Calculated properties

Formula  Space group  System  Functional  Remark  ∫(ρ↑ − ρ↓) dV over the atom's Voronoi cell [electrons]
hafnia (HfO₂)  Pca2₁  Ta_Hf–Zr_Hf complex, charge -1, spin 1, about C1 symmetry, nucleus: Hf with 7 O at 2.05 to 2.22 Å, 3.46 Å from the atom with the most spin  r²SCAN on HSE06 geometries  the electron may be partly the host's own  0.015